With the study of doping limits (r2SCAN+rVV10, against HSE06's band edges), we obtain for orthorhombic Hg2ZnTe2S (Cmc21, orthorhombic) an n-type dopability limit below the conduction-band minimum (CBM) of -0.28 eV.
Calculations on AgCd2GaS4 (Pmn21) with the study of doping limits (r2SCAN+rVV10, against HSE06's band edges) yield an n-type dopability limit below the conduction-band minimum (CBM) of 0.34 eV and a p-type pinning energy relative to the VBM of 0.72 eV.
With the study of doping limits (r2SCAN+rVV10, against HSE06's band edges), we obtain for wurtzite indium antimonide (P63mc, hexagonal) an n-type dopability limit below the conduction-band minimum (CBM) of -0.71 eV and a p-type pinning energy relative to the VBM of -0.77 eV.
Calculations on orthorhombic NaCuZrSe3 (Pnma, orthorhombic) with the study of doping limits (r2SCAN, against HSE06's band edges) yield an n-type dopability limit below the conduction-band minimum (CBM) of 0.06 eV and a p-type pinning energy relative to the VBM of -0.44 eV.
Calculations on cubic ordered Ga0.25Al0.75Sb (P-43m, cubic) with the study of doping limits (r2SCAN, against HSE06's band edges) yield an n-type dopability limit below the conduction-band minimum (CBM) of -0.45 eV and a p-type pinning energy relative to the VBM of -0.54 eV.
Calculations on Rb2CdGeTe4 (I-42m) with the study of doping limits (r2SCAN, against HSE06's band edges) yield an n-type dopability limit below the conduction-band minimum (CBM) of 0.06 eV.
With the study of doping limits (r2SCAN+rVV10, against HSE06's band edges), we obtain for orthorhombic Ag2GeS3 (P212121, orthorhombic) an n-type dopability limit below the conduction-band minimum (CBM) of 0.45 eV.
With the study of doping limits (r2SCAN, against HSE06's band edges), we obtain for chalcopyrite cadmium silicon phosphide an n-type dopability limit below the conduction-band minimum (CBM) of -0.09 eV, a p-type pinning energy relative to the VBM of -0.07 eV and a lower of the n-type and p-type doping limits of -0.09 eV.